monoclinic Mn3Fe4AgO12 in #12; PBE+U; largest on-site spin moment: 4.260 Bohr magnetons